{"formula": "Mg2CoAl", "sg": "P63/mmc", "xc": "r²SCAN", "bulk modulus [GPa]": 77}
{"formula": "W3Co2Al3", "sg": "P-62m", "xc": "PET-OMat-S (machine-learned potential)", "bulk modulus [GPa]": 192}
{"formula": "MnNi3Al2", "sg": "P-3m1", "xc": "SevenNet-l3i5 (machine-learned potential)", "bulk modulus [GPa]": 165}
{"formula": "Ag2AlTlS4", "sg": "I-4", "xc": "PET-OMat-S (machine-learned potential)", "bulk modulus [GPa]": 54}
{"formula": "Ni3B", "sg": "I-42m", "xc": "MACE-MPA-0 (machine-learned potential)", "bulk modulus [GPa]": 237}
{"formula": "InAlPSb", "sg": "P-4m2", "case": "on the lattice of GaAlPSb", "xc": "PET-OMAD-S (machine-learned potential)", "bulk modulus [GPa]": 92}
{"formula": "Ga4BP5", "sg": "R3m", "xc": "PET-OMat-S (machine-learned potential)", "bulk modulus [GPa]": 84}
{"formula": "AgNiI4", "sg": "C2", "xc": "PET-OMat-S (machine-learned potential)", "remark": "doubtful", "bulk modulus [GPa]": 6}
{"formula": "Ba4SnH10", "sg": "I4/m", "xc": "PET-MAD-S 1.6 (machine-learned potential)", "bulk modulus [GPa]": 28}
{"formula": "CdZrN2", "sg": "P3m1", "xc": "HSE06", "bulk modulus [GPa]": 178}
{"formula": "Pb2CdSnTe4", "sg": "R-3m", "xc": "PBEsol", "bulk modulus [GPa]": 48}
{"formula": "Cu5Ge", "sg": "R32", "xc": "MACE-MPA-0 (machine-learned potential)", "bulk modulus [GPa]": 126}
{"formula": "TiSTe", "sg": "I212121", "xc": "MACE-MPA-0 (machine-learned potential)", "bulk modulus [GPa]": 14}
{"formula": "B2 PdIn", "xc": "r²SCAN", "bulk modulus [GPa]": 132}
{"formula": "MnRhCoAl", "sg": "P-43m", "xc": "PBEsol", "bulk modulus [GPa]": 202}
{"formula": "Ag2CdGeS3Te", "sg": "Pc", "xc": "PET-OMAD-S (machine-learned potential)", "bulk modulus [GPa]": 35}